Simulation summary

At the r²SCAN level, neutral Ti on the Ta site in Ti2TaAg3Al6 intermetallic (I4mm) (48-atom supercell) shows a mean radial displacement of the defect's first coordination shell (positive outward) of -0.003 Å and a maximum atomic displacement in the host lattice of 0.033 Å.
At the r²SCAN level, a neutral Ca vacancy in Ca3Mg4 (P63/m) (28-atom cell) shows a mean radial displacement of the defect's first coordination shell (positive outward) of -0.102 Å and a maximum atomic displacement in the host lattice of 0.680 Å.
According to r2SCAN+D3(BJ), the neutral Ga vacancy (site 2 of 3) in gallium aluminum selenide (Ga3AlSe4) (P63mc) (48-atom supercell) has a mean radial displacement of the defect's first coordination shell (positive outward) of -0.600 Å and a maximum atomic displacement in the host lattice of 1.207 Å.
At the r²SCAN level, the neutral As vacancy (next to 4 B) in InB5P3As3 (Cm) (36-atom supercell) shows a mean radial displacement of the defect's first coordination shell (positive outward) of 0.185 Å and a maximum atomic displacement in the host lattice of 0.318 Å.
According to r²SCAN, the neutral Ca vacancy (16-fold site) in Ca3Ni6Cu2Al intermetallic (C2/m) (36-atom supercell) has a mean radial displacement of the defect's first coordination shell (positive outward) of -0.040 Å and a maximum atomic displacement in the host lattice of 0.455 Å.
At the r2SCAN+rVV10 level, the neutral S vacancy (site 4 of 8) in niobium tungsten tin sulfide (NbW2SnS8) (P3m1) (36-atom supercell) shows a mean radial displacement of the defect's first coordination shell (positive outward) of 0.204 Å and a maximum atomic displacement in the host lattice of 0.485 Å.
According to r2SCAN+D3(BJ), a neutral Sc-on-Hf antisite (site 1 of 2) in ScHf3Te8 (C2/m) (24-atom cell) (remark: doubtful: a label or description may not fit the structure that was computed) has a mean radial displacement of the defect's first coordination shell (positive outward) of 0.027 Å and a maximum atomic displacement in the host lattice of 0.032 Å.
According to r²SCAN, neutral Zr on the Pb site in zirconium lead carbide (Zr2PbC) (P63/mmc) (32-atom supercell) has a mean radial displacement of the defect's first coordination shell (positive outward) of -0.001 Å and a maximum atomic displacement in the host lattice of 0.035 Å.
According to r²SCAN, the neutral Mo vacancy in TaMo2CN2 (P-6m2) (24-atom supercell) has a mean radial displacement of the defect's first coordination shell (positive outward) of 0.055 Å and a maximum atomic displacement in the host lattice of 0.124 Å.
At the r²SCAN level, a neutral N vacancy (site 1 of 4) in Sc5In3N8 (Pmmm) (32-atom cell) shows a mean radial displacement of the defect's first coordination shell (positive outward) of 0.004 Å and a maximum atomic displacement in the host lattice of 0.118 Å.
According to r²SCAN, the neutral In vacancy (next to 2 N) in In4NAs3 (Amm2) (32-atom supercell) (remark: doubtful: the result may have an error that comes from the set-up or the analysis) has a mean radial displacement of the defect's first coordination shell (positive outward) of 0.641 Å.
At the HSE06 level, neutral Se on the Te site (next to 3 Cd and 1 Pb) in PbCd3SeTe3 (Pmm2) (32-atom supercell) shows a mean radial displacement of the defect's first coordination shell (positive outward) of -0.150 Å and a maximum atomic displacement in the host lattice of 0.221 Å.
According to r²SCAN, the neutral Te vacancy in silver mercury tin telluride (Ag2HgSnTe4) (I-42m) (32-atom supercell) has a mean radial displacement of the defect's first coordination shell (positive outward) of 0.410 Å and a maximum atomic displacement in the host lattice of 0.849 Å.
At the r²SCAN level, the neutral Na vacancy (site 4 of 5) in sodium copper oxide (Na8Cu5O10) (Cm) (46-atom supercell) shows a mean radial displacement of the defect's first coordination shell (positive outward) of 0.018 Å and a maximum atomic displacement in the host lattice of 2.754 Å.
At the r²SCAN level, the neutral Ag vacancy in Ca2YAg intermetallic (P4mm) (32-atom supercell) shows a mean radial displacement of the defect's first coordination shell (positive outward) of -0.003 Å and a maximum atomic displacement in the host lattice of 0.020 Å.
According to r²SCAN, a neutral C vacancy (next to 6 W) in TaWC (P-3m1) (48-atom cell) has a mean radial displacement of the defect's first coordination shell (positive outward) of -0.103 Å and a maximum atomic displacement in the host lattice of 0.107 Å.
According to r²SCAN, the neutral Ga vacancy (12-fold site) in Zr3IrGa5 intermetallic (P31m) (27-atom supercell) has a mean radial displacement of the defect's first coordination shell (positive outward) of -0.045 Å and a maximum atomic displacement in the host lattice of 0.178 Å.
At the r²SCAN level, the neutral Zr vacancy (site 2 of 3) in zirconium gallium carbide (Zr10Ga6C) (P-31m) (34-atom supercell) shows a mean radial displacement of the defect's first coordination shell (positive outward) of -0.081 Å and a maximum atomic displacement in the host lattice of 0.185 Å.
At the r²SCAN level, neutral Ge on the Pd site in niobium palladium germanide (NbPdGe) (P-62m) (27-atom supercell) shows a mean radial displacement of the defect's first coordination shell (positive outward) of 0.198 Å and a maximum atomic displacement in the host lattice of 0.252 Å.
According to HSE06, a neutral Se vacancy (site 2 of 3) in Pb7Se6Te (R-3m) (42-atom cell) has a mean radial displacement of the defect's first coordination shell (positive outward) of -0.092 Å and a maximum atomic displacement in the host lattice of 0.234 Å.
According to r²SCAN, the neutral vanadium vacancy in VSiSb (P4/nmm) (24-atom supercell) has a mean radial displacement of the defect's first coordination shell (positive outward) of -0.023 Å and a maximum atomic displacement in the host lattice of 0.105 Å.
At the r²SCAN level, the neutral Ni vacancy in HfNi4Au intermetallic (F-43m) (24-atom supercell) shows a mean radial displacement of the defect's first coordination shell (positive outward) of -0.033 Å and a maximum atomic displacement in the host lattice of 0.039 Å.
At the r²SCAN level, neutral Rh on the S site in rhodium indium lead sulfide (Rh3InPbS2) (R-3m) (28-atom supercell) shows a mean radial displacement of the defect's first coordination shell (positive outward) of -0.030 Å and a maximum atomic displacement in the host lattice of 0.311 Å.
At the r²SCAN level, a neutral Sc vacancy in MgSc2Hf (P4/mmm) (48-atom cell) shows a mean radial displacement of the defect's first coordination shell (positive outward) of -0.003 Å and a maximum atomic displacement in the host lattice of 0.093 Å.
At the HSE06 level, neutral Se on the S site (site 1 of 2) in Cd4SSe3 (Pm) (32-atom supercell) shows a mean radial displacement of the defect's first coordination shell (positive outward) of 0.078 Å and a maximum atomic displacement in the host lattice of 0.098 Å.
According to GGA-PBEsol, the neutral Fe vacancy (site 1 of 5) in MnFe8Pt2Pd intermetallic (Pm) (24-atom supercell) (remark: not the ground state) has a mean radial displacement of the defect's first coordination shell (positive outward) of -0.034 Å and a maximum atomic displacement in the host lattice of 0.338 Å.
At the HSE06 level, the neutral O vacancy (site 10 of 12) in W2CrTeO12 (P1) (32-atom supercell) shows a mean radial displacement of the defect's first coordination shell (positive outward) of -0.023 Å and a maximum atomic displacement in the host lattice of 0.392 Å.
At the r²SCAN level, neutral Cu on the Si site (3-fold site) in calcium lanthanum copper silicide (Ca2LaCu4Si4) (Immm) (33-atom supercell) shows a mean radial displacement of the defect's first coordination shell (positive outward) of 0.064 Å and a maximum atomic displacement in the host lattice of 0.091 Å.
At the r²SCAN level, the neutral Si vacancy (site 6 of 8) in Si8Ge5Sn3 (P1) (32-atom supercell) shows a mean radial displacement of the defect's first coordination shell (positive outward) of -0.455 Å and a maximum atomic displacement in the host lattice of 2.047 Å.
According to r²SCAN, the neutral Cd vacancy (site 3 of 3) in Cd3Se2Te (Fdd2) (24-atom supercell) has a mean radial displacement of the defect's first coordination shell (positive outward) of -0.148 Å and a maximum atomic displacement in the host lattice of 0.195 Å.
According to r²SCAN, neutral Sb on the Bi site in strontium zinc bismuth antimonide (SrZnBiSb) (C2/m) (32-atom supercell) has a mean radial displacement of the defect's first coordination shell (positive outward) of -0.032 Å and a maximum atomic displacement in the host lattice of 0.036 Å.
According to r²SCAN, the neutral Si vacancy (next to 8 Nb and 2 Si) in niobium vanadium silicide (Nb4VSi3) (C2/c) (32-atom supercell) has a mean radial displacement of the defect's first coordination shell (positive outward) of -0.034 Å and a maximum atomic displacement in the host lattice of 0.074 Å.